Computed values

Nb_Hf in an MIM capacitor (monoclinic HfO2(010) dielectric, Mo(110) electrodes, 5.6 extra O/nm²), 10.5 Å from the electrode's outer plane at interface 2, in the monoclinic HfO2, at a site bonded to 7 O, 9.4×10¹³ per cm² | r2SCAN meta-GGA (remark: one site in one model; a level is partly filled, so the charge isn't a whole one) | Bader electron transfer from the defect to the electrode 0.04 | Bader charge of the Nb atom 2.55 e